Simulation summary

Q: What does r²SCAN give for PtAgSn2 [P-3m1]?
A: The states at the Fermi level is 0.36 per eV per atom.

Task: estimate the r²SCAN result for monoclinic GaZn6Rh2 [C2/m].
Answer: electrons per atom (filled shells, Ga 4p) 2.8 and band centre from the Fermi level (filled shells, Ga 4p) -4.46 eV

Q: What does r²SCAN give for tetragonal InRuNi2B [P4/mmm]?
A: The bulk modulus is 201 GPa.

Task: estimate the r²SCAN result for tetragonal Cu2TmGe2 [I4/mmm] (remark: 4f levels left out).
Answer: theoretical band gap 0.00 eV

Task: estimate the r2SCAN+U result for tetragonal FeZnSi4O10 [P4/ncc].
Answer: field gradient Vzz (Si) -2.44 ×10²¹ V/m² and field gradient's asymmetry (Si) 0.29

Q: What does r2SCAN+rVV10 give for C6H18N16O6 [P-1]?
A: The hole mass (at 18° from a) is 3.1 m_e and the hole mass (at 10° from [1−10]) is 8.1 m_e.

Task: estimate the r2SCAN+U result for orthorhombic MnMg14CaO16 [Pmmm].
Answer: electron density of states mass 0.36 m_e, effective density of conduction states at 300 K 5.5e+18 per cm³, distance to the next conduction band of its spin 1.38 eV, hole mass 7.2 m_e, hole density of states mass 10 m_e and effective density of valence states at 300 K 8e+20 per cm³

Q: What does r2SCAN+rVV10 give for SrSnS2 [Pmn21]?
A: The volume is 26.2 Å³/atom.